DFT results

## rutile SnO2 (P42/mnm), Al on Sn's site next to Al on Sn's site, charge -1, spin 1/2, about Cs symmetry, nucleus: Al with 6 O at 1.87 to 2.16 Å, part of the defect, 2.16 Å from the atom with the most spin
hybrid DFT (HSE06) results
remark: the isotropic part lacks core polarization
smallest-magnitude principal component of A(²⁷Al): -9.12 MHz
intermediate-magnitude principal component of A(²⁷Al): -11.7 MHz
largest-magnitude principal value of the ²⁷Al hyperfine tensor: -11.9 MHz